Calculated properties

| compound | case | method | remark | result |
|---|---|---|---|---|
| H-passivated Si(111) surface with one H per top-layer Si | ordered monolayer of the alkyne C14H26 (Si-H* + R-C≡CH → Si-CH=CHR*, R = dodecyl), molecular coverage 3.91 nm⁻², 2 per periodic cell | rev-vdW-DF2 | this kind of calculation missed its lab check; such changes were mostly too negative | change in work function on coating (the step in the vacuum level, with no band bending) -0.98 eV |
| NH₂/NH-terminated amorphous Si₃N₄ (4.3 NH₂/nm², 4.3 NH/nm²) | reaction N-H* + HfCp2Me2 → N-Hf(C5H5)2Me* + CH4 (HfCp2Me2 = bis(cyclopentadienyl)dimethylhafnium) at a full inhibitor layer of acetylacetone (enol) (bound by Hacac + NH2* → C5H7O2* + NH3; 3.4 per nm²), less one molecule per cell,, 1.16 nm² slab cell, gas phase at 10 Pa | transition-state theory on HSE06-D3(BJ)//r²SCAN+rVV10 | not checked against measurements; its edge-sharing tetrahedra may be unusually reactive; one patch of a glass that a learned potential made; the slab has a lower form; with estimated vibrations | log10 of the net rate per site in s⁻¹, ignoring competing reactions (150 °C) -27.5; log10 of the net rate per site in s⁻¹, ignoring competing reactions (250 °C) -22.8; log10 of the net rate per site in s⁻¹, ignoring competing reactions (350 °C) -19.6 |
| CHCHCCCHCHCC(a) → CCCHCHCC(a) + C₂H₂(a), IrAl(110), Al/Ir termination | - | optB88-vdW//rev-vdW-DF2 | not checked against measurements | reaction energy (each species adsorbed separately) 0.12 eV |
| methylated amorphous SiO2 (a model of SiOCH), with 2.8 Si-CH3 and 1.4 OH per nm² | thiophene adsorbed, 1.45 nm² cell | transition-state theory on rev-vdW-DF2//r²SCAN+rVV10 | not checked against measurements; one patch of a glass that a learned potential made; the slab may have a lower form | Arrhenius activation energy of molecular desorption (250 °C) 0.40 eV; log10 of the rate constant of molecular desorption in s⁻¹ (150 °C) 11.0; log10 of the rate constant of molecular desorption in s⁻¹ (250 °C) 12.0; log10 of the rate constant of molecular desorption in s⁻¹ (350 °C) 12.6; log10 of the rate constant of molecular desorption in s⁻¹ (450 °C) 13.0 |
| HfO₂ (monoclinic, P21/c) | pinned to the (001) surface mesh of the polar phase at -3% biaxial strain, own lowest-energy film orientation | RPA@r²SCAN on r²SCAN+rVV10 geometries | not checked against measurements | energy relative to the polar Pca21 film -33.9 meV per formula unit |
| CdCl + Cl channel of gas-phase CdCl₂ dissociation | - | ωB97M-V//ωB97X-D3(BJ) | not checked against measurements | bond dissociation energy at 0 K 3.97 eV |
| gas-phase oxidative addition CoCp(CO) + Si2H6 → Co(SiH3)2Cp(CO) | - | ωB97X-D3(BJ) | - | reaction entropy at 298 K and 1 bar -191.6 J/(mol K); zero-point contribution to the reaction enthalpy 15.3 kJ/mol |
| anatase cell of 8 TiO₂ units with 3 of its titanium atoms replaced by hafnium | single stress-free SQS cell, P2, axes as in undistorted anatase, a ≤ b, mechanically clamped monodomain at 0 K | r²SCAN+rVV10 with PBEsol's Born charges and ε∞ | this method missed its lab check; a very soft mode makes the permittivity uncertain along one axis | lowest principal static permittivity 21.6; middle principal static permittivity 100; highest principal static permittivity 159 |